Crystal & Symmetry & System & Functional & Energy difference ΔE with respect to the Pmmm arrangement having 17% dissimilar-atom pairs [meV atom⁻¹] \\
\hline
CoNiPt₂ & Pmmm & Pmmm order with 50% unlike pairs & PET-OMat-S (machine-learned potential) & -3.884 \\